Simulation summary

## the reaction Ru(C2H5)Cp(CO)2* → Ru(C2H5)(CO)2* + (Cp)* on Ru(0001) precovered with 3.1 C2H5 per nm², 1.59 nm² cell
harmonic transition-state theory on r2SCAN+rVV10//rev-vdW-DF2 results
remark: the same calculation in rev-vdW-DF2 missed its lab check on clean surfaces' barriers; the barrier may be too high, as the path starts above the reactants' lowest state; the path may rise further; only an estimate, as no saddle converged; may be too fast, as any rise to the separated fragments isn't counted
log10 of the forward rate constant in s⁻¹ (200 °C): 5.2
log10 of the forward rate constant in s⁻¹ (300 °C): 6.7
log10 of the forward rate constant in s⁻¹ (400 °C): 7.7